Simulation summary

compound & system & method & remark & result \\
\hline
N dopant at the O site of amorphous Ga-Zn-O with cation ratio Ga:Zn = 5:1 & E_F = E_CBM, μ referenced to ½N2 and ½O2 & r2SCAN meta-GGA & a learned potential made the glass; not checked against measurements, and a related check on crystals missed; a single hole may be bound too weakly & formation energy spread (1σ) over sites at charge 0 0.16 eV \\
O-site vacancy in 5:1 In:W amorphous oxide (cation atomic ratio) & Fermi energy at E_C, chemical potential set by ½O2 & DD-PBE0 & a learned potential made the glass; not checked against measurements; single trapped electrons weren't searched, and may be lower in hybrids & formation energy spread (1σ) over sites at charge +2 0.61 eV \\
an O vacancy in amorphous In-Sc oxide (In:Sc = 5:1) & Fermi level at the conduction band minimum, against ½O2 & HISS & a learned potential made the glass; not checked against measurements & formation energy spread (1σ) over sites at charge +2 0.76 eV \\
oxygen vacancy in amorphous In–W–Zn–O (In:W:Zn = 3:1:2) & Fermi energy at E_C, chemical potential set by ½O2 & HSE06 (relaxed in HSE06) & a learned potential made the glass; not checked against measurements; single trapped electrons weren't searched, and may be lower in hybrids & formation energy spread (1σ) over sites at charge +2 0.51 eV \\